DFT results

| Compound | Case | Functional | Remark | Bader charge of the Hf atom [e] | Total Bader charge on the ligands [e] | Outward relaxation of the Hf atom [Å] | Shortest Hf–surface bond length [Å] | Number of remaining Hf–surface bonds |
|---|---|---|---|---|---|---|---|---|
| a-HfO2 surface, F surface density 6.7 nm⁻² | top Hf atom (originally bonded to 5 F and 1 O) carrying 2 Me2amd (the surface has 2 F fewer; Me2amd = N,N'-dimethylacetamidinate), 1.19 nm² cell | r2SCAN+rVV10 | a state may be metastable; crowded by its periodic images; one patch of a glass that a learned potential made; the surface is metastable, as it has a lower form | 2.72 | -1.13 | 0.24 | 1.96 | 4 |